Q: What does PBEsol give for rhombohedral Mg2AlGa3O8 (R-3m)?
A: The calculated energy gap is 3.50 eV.

Q: What does PBEsol+DMFT give for rhombohedral Sc2Ru3Ir (R-3m)?
A: The calculated energy gap is 0.00 eV.